DFT results

| formula | system | functional | remark | isotropic ³¹P hyperfine coupling constant [MHz] | b(³¹P) (A∥ = a + 2b) [MHz] |
|---|---|---|---|---|---|
| zincblende gallium(III) phosphide | N–vacancy complex (N(P)–V(Ga)), charge -2, spin 1/2, about C1 symmetry, nucleus: P with 4 Ga at 2.36 to 2.38 Å, 3.94 Å from the atom with the most spin | HSE | the isotropic part lacks core polarization | 21.2 | 10.8 |